Computed values

Within DFT (r2SCAN), fcc iridium (space group Fm-3m) (+1.6% uniaxial deformation along [110], cell otherwise fixed) is found to have an electron-phonon coupling constant λ of 0.453 and an electrons' mean free path at 300 K of 7.904 nm. Experiment gives unstrained Ir (Fm-3m) an electron–phonon coupling constant of 0.34 (by McMillan's formula). Within DFT-PBEsol, Ag3LaSi2 (space group Cmmm) (lattice parameters set to LaAg3Al2 values) is found to have an electron-phonon coupling constant λ of 0.761 and an electrons' mean free path at 300 K of 5.176 nm. Within DFT (r2SCAN), Nb2WZr (space group Fm-3m) (lattice parameters set to ZrWMo2 values) is found to have an electron-phonon coupling constant λ of 1.295 and an electrons' mean free path at 300 K of 2.569 nm. Within DFT (r2SCAN), ZrV2Mo3 (space group Cmmm) (on the lattice of TiV2Mo3) is found to have an electron-phonon coupling constant λ of 0.602 and an electrons' mean free path at 300 K of 5.446 nm. HfMo2N2Ti (space group Pm) (lattice parameters set to HfZr2TiN2 values) was studied in DFT-PBEsol, where its electron-phonon coupling constant λ equals 0.832 and its electrons' mean free path at 300 K equals 1.720 nm. Within DFT-PBEsol, BaAg2AlS4 (space group I222) (remark: doubtful) is found to have an electron-phonon coupling constant λ of 0.715 and an electrons' mean free path at 300 K of 2.946 nm. Within DFT (r2SCAN), Ge3SiTiW (space group Amm2) is found to have an electron-phonon coupling constant λ of 0.328 and an electrons' mean free path at 300 K of 9.745 nm. Within DFT (r2SCAN), Al2Ti (space group P2/m) is found to have an electron-phonon coupling constant λ of 0.272 and an electrons' mean free path at 300 K of 8.545 nm. Within DFT (r2SCAN), Ag4ScY (space group Cmmm) is found to have an electron-phonon coupling constant λ of 0.163 and an electrons' mean free path at 300 K of 16.44 nm. PtW (space group P-1) was studied in DFT-PBEsol, where its electron-phonon coupling constant λ equals 0.362 and its electrons' mean free path at 300 K equals 7.592 nm. CuRu (space group Amm2) was studied in DFT (r2SCAN), where its electron-phonon coupling constant λ equals 0.670 and its electrons' mean free path at 300 K equals 2.743 nm. Within DFT (r2SCAN), NbO (space group Pm-3m) (at 7.5 GPa) is found to have an electron-phonon coupling constant λ of 0.497 and an electrons' mean free path at 300 K of 8.931 nm. BRu6Ti2 (space group Fm-3m) was studied in DFT (r2SCAN), where its electron-phonon coupling constant λ equals 1.452 and its electrons' mean free path at 300 K equals 1.976 nm. AuZn2Zr (space group Fm-3m) was studied in DFT-PBEsol (remark: doubtful: two programs disagree under PBEsol), where its electron-phonon coupling constant λ equals 0.842. Within DFT (r2SCAN), Ru4Ti3Zr (space group Pmmm) (lattice parameters set to Ti3NbRu4 values) is found to have an electron-phonon coupling constant λ of 0.150 and an electrons' mean free path at 300 K of 32.29 nm. Within DFT (r2SCAN), Ca4Au (space group Pm-3m) (on the lattice of Ca4Ni) is found to have an electron-phonon coupling constant λ of 0.224 and an electrons' mean free path at 300 K of 11.27 nm.